First-principles data

rev-vdW-DF2 predicts that MoCl2 adsorbed on Mo(110) precovered with 6.2 I per nm² (1.12 nm² cell) has a nearest-neighbour distance from adsorbate Mo to surface Mo of 2.68 Å, a shortest adsorbate-to-substrate Cl–Mo bond distance of 2.46 Å and a max. Mo-Cl bond length (adsorbate) of 2.44 Å.